{"compound": "antiparallel bilayer of MoGe2N4 in AbBcBbA CbBaBbC stacking", "system": "stacking listed bottom to top, anions in uppercase", "method": "r2SCAN+rVV10", "remark": "not checked against measurements", "vacuum-aligned VBM (upper-side vacuum as zero, at 0.03 of the Γ-to-K path) [eV]": -5.518, "layer-resolved VBM weight (layer 1, numbered bottom to top) [%]": 50, "layer-resolved VBM weight (layer 2, numbered bottom to top) [%]": 50, "vacuum-aligned CBM at K (top-side vacuum reference) [eV]": -4.496, "layer-projected weight of the conduction band minimum (CBM) on layer 1 from the bottom [%]": 50, "layer-projected weight of the conduction band minimum (CBM) on layer 2 from the bottom [%]": 50}
{"compound": "Cs single atom on defective free-standing 1H-WS₂ monolayer with a seven-atom vacancy (1 W + its 6 S neighbours)", "method": "RPBE on r2SCAN+rVV10 geometries", "remark": "not checked against measurements; the empty opening is metastable; leaving the opening costs more", "energy barrier for passing through the monolayer from the landing site [eV]": 2.07}
{"compound": "clean Cu₂O(111)", "system": "surface Cu atom (bonded to O, and to Cl of the adsorbate; 0.7 Å below the adsorbate-free surface's top heavy atom; Cu-O 1.88 Å, Cu-adsorbate Cl 2.23 Å) beside reacted Si(nPr)Cl3 (split into C3H7Cl2Si (on Cu and O) and Cl (on Cu)), θ = 0.81 nm⁻²", "method": "r2SCAN on r2SCAN+rVV10 geometries", "remark": "another termination may be more stable; the surface is metastable, as it has a lower form; includes a rearrangement of the slab; other products may be lower", "Cu Bader charge (ground state) [e]": 0.50, "Bader charge of Cu with the core hole (hole charge included) [e]": 1.05}
{"compound": "clean GaN(101̄0) surface", "system": "ordered monolayer of the amine C10H6F17N (R-NH2 → RNH2*, R = 1H,1H,2H,2H-perfluorodecyl)", "method": "optB88-vdW on rev-vdW-DF2 geometries", "remark": "this kind of calculation missed its lab check; at one density or more, protons moved, so the layer isn't quite the equation's product", "surface density that minimises the energy per adsorbed molecule (2.03, 2.43 and 3.04 compared) [molecules/nm²]": 2.03}
{"compound": "hydroxylated monoclinic HfO2(-111), with 2.3 terminal OH and 2.3 bridging OH per nm²", "system": "O atom (in H2O2Zr; bonded to H and Zr, and to Hf of the surface) of the adsorbed product of the step O-H* + O-Zr(OH)3* → (O)2Zr(OH)2* + H2O (earlier: ZrCl4 binds at O-H and loses Cl as HCl, then H2O replaces the grafted group's Cl with OH, releasing HCl (three times)), coverage 0.76 per nm²", "method": "PBEsol ΔSCF on r2SCAN+rVV10 geometries", "remark": "not checked against measurements; the product may have lower forms", "ΔBE(O 1s) vs. gas-phase H₂O (reference O bonded to 2 H) [eV]": -2.72}
{"compound": "antipolar orthorhombic (Pbca) HfO₂ doped with 6.25 cat.% Ti", "system": "in-plane lattice fixed to the polar phase's (001) plane at 0% biaxial strain, most stable orientation of this phase, one Hf₃₀Ti₂O₆₄ special quasirandom structure", "method": "r2SCAN+rVV10", "Ti effective coordination number": 6.5, "mean bond distance of Ti to its bonded neighbours [angstrom]": 2.044, "Hf effective coordination number": 6.9, "mean bond distance of Hf to its bonded neighbours [angstrom]": 2.131, "O effective coordination number": 3.4, "mean bond distance of O to its bonded neighbours [angstrom]": 2.122}
{"compound": "amorphous InGaZnO4 (cooled at 270 K/ps)", "system": "In atom (bonded to 6 O; 3.90 Å from the defect) at an O vacancy holding one H (charge -1; as H on metal; the missing O was bonded to 1 In, 1 Ga and 2 Zn; nearest metals Ga at 1.7 Å, Zn at 1.9 Å, In at 2.1 Å, Zn at 2.2 Å and Zn at 3.4 Å)", "method": "r²SCAN", "remark": "such values missed their lab check, which had only other elements; a learned potential made the glass; metals trap two of the electrons, and in HSE06 such forms are almost never as stable as charge +1", "¹¹⁵In C_Q [MHz]": -149, "electric field gradient asymmetry parameter": 0.63}
{"compound": "BN", "space_group": "F-43m", "system": "C on B's site next to Mg on B's site, charge 0, Cs symmetry, atom: the defect's C, with 4 N as neighbours", "method": "RPBE at r2SCAN's lattice", "highest local vibrational mode (LVM) frequency with only this atom allowed to move [cm^-1]": 1014}
{"compound": "MoCl₅* + Si* → MoCl₄* + SiCl* at the Si-terminated (110) facet of Mo₃Si with 8.9 Si per nm² already preadsorbed", "system": "slab area 1.35 × 10⁻¹⁴ cm² per cell", "method": "optB88-vdW//rev-vdW-DF2", "remark": "the same calculation in rev-vdW-DF2 missed its lab check on clean surfaces' barriers", "ΔETS relative to the clean surface (gas-phase reference for both) [eV]": 1.09}
{"compound": "the gas-phase protolysis MoH2Cp2 + CH3CH2OH → MoH(CH3CH2O)Cp2 + H2", "method": "transition-state theory with Eckart tunneling on ωB97M-V//ωB97X-D3(BJ)", "remark": "this method missed its lab check on rates", "log10 k at 100 °C (high-pressure limit, k in cm³ molecule⁻¹ s⁻¹)": -46.0, "log10 k at 200 °C (high-pressure limit, k in cm³ molecule⁻¹ s⁻¹)": -39.5, "log10 k at 300 °C (high-pressure limit, k in cm³ molecule⁻¹ s⁻¹)": -35.1, "log10 k at 400 °C (high-pressure limit, k in cm³ molecule⁻¹ s⁻¹)": -32.0}
{"compound": "H-passivated Si(110) (initially one H per top-layer Si) with HF added at a coverage of 4.8 nm⁻²", "system": "recoil ejection of F from the surface, momentum imparted along the outward normal to the topmost atom, F, held to the surface by 1 F-Si bond, 1.25 nm² surface cell at 0 K", "method": "r²SCAN", "remark": "on a coarse k-mesh that may miss the band edges", "theoretical initial band gap of the slab (before the kick) [eV]": 2.22}
{"compound": "HfAl₃", "space_group": "I4/mmm, no. 139", "system": "free-standing (101) slab, 1.88 nm thick,, D0₂₂ structure, 21 atomic layers, Al-terminated on both faces with the cut 0.90 Å above the next Al layer, 300 K, current along [010]", "method": "PBEsol + non-self-consistent spin-orbit coupling on rescaled r2SCAN geometries", "remark": "not checked against measurements; partly reconstructed from the ideal cut", "G_ball/W [G₀/nm]": 9.53, "Sharvin conductance per unit cross section GSh/A [×10¹⁵ S/m²]": 0.393, "bulk-normalized ballistic conductance per area": 0.765, "conductivity relative to bulk at the same constant relaxation time": 0.646}